First-principles data

Within r2SCAN+rVV10, the (100) surface of Na2S [Pnma] is found to have an ionization potential of 3.4 eV.
Within DFT-r2SCAN, a (010)-oriented surface of B8O [Cm] is found to have an ionization potential of 4.8 eV.
A (01-12)-oriented surface of cobalt trifluoride (CoF3) [R-3c] was studied in DFT-r2SCAN, where its ionization potential equals 8.7 eV.
Within DFT-r2SCAN, a (0001)-oriented surface of akimotoite (magnesium metasilicate) [R-3] is found to have an ionization potential of 5.2 eV.
Within r2SCAN+rVV10, a (100)-oriented surface of rock-salt magnesium sulfide [Fm-3m] is found to have an ionization potential of 5.7 eV.
Within DFT-r2SCAN, a (100)-oriented surface of ordered Cd0.2Zn0.8S [Imm2] is found to have an ionization potential of 6.3 eV.
A (101)-oriented surface of BaCaSn [Pnma] was studied in DFT-r2SCAN, where its ionization potential equals 2.6 eV.
A (100)-oriented surface of SiTeS [P2_1/c] was studied in r2SCAN+rVV10, where its ionization potential equals 5.8 eV.
Within r2SCAN+rVV10, a (010)-oriented surface of CaSO4·2H2O gypsum is found to have an ionization potential of 7.0 eV.
Within DFT-r2SCAN, a (01-12)-oriented surface of GdCuO2 [R-3m] is found to have an ionization potential of 4.6 eV.
A (010)-oriented surface of AlSbSe3 [Cmc2_1] was studied in r2SCAN+rVV10, where its ionization potential equals 5.6 eV.
A (100)-oriented surface of SrFeSbO5 [Pbam] was studied in r2SCAN+U, where its ionization potential equals 5.1 eV.